Calculated properties

Calculations on [TiF7]³⁻ in aqueous solution (pentagonal bipyramid, spin multiplicity 1) with B3LYP-D4/C-PCM with 12 explicit outer waters (remark: a species often fell apart among outer waters) yield a mean bond length from Ti to F of 1.961 Å, a number of hydrogen bonds donated to the outer waters of 0.00 and a number of hydrogen bonds accepted from the outer waters of 11. With B3LYP-D4/C-PCM with 12 explicit outer waters, we obtain for [TiOF3(OH)]²⁻ dissolved in water (square pyramidal, singlet) a mean bond length from Ti to F of 1.914 Å, a mean bond length from Ti to oxo of 1.699 Å, a mean bond length from Ti to hydroxide of 1.934 Å, a number of hydrogen bonds donated to the outer waters of 1 and a number of hydrogen bonds accepted from the outer waters of 8.